{"compound": "dissociation of adsorbed RhF into adsorbed Rh and F on Rh(111) with 6.0 preadsorbed N atoms per nm²", "system": "surface cell area 1.01 nm²", "method": "r²SCAN+rVV10//rev-vdW-DF2", "remark": "the same calculation in rev-vdW-DF2 missed its lab check on clean surfaces' barriers; the layer has a lower arrangement that the search missed; the slab's lower magnetic state isn't used", "forward activation barrier from the adsorbed reactant [eV]": 0.73, "reverse barrier height, Eb,rev, from products at infinite separation on the surface [eV]": 0.45, "change in apparent activation energy relative to the clean surface, both measured from the gas phase [eV]": 0.11}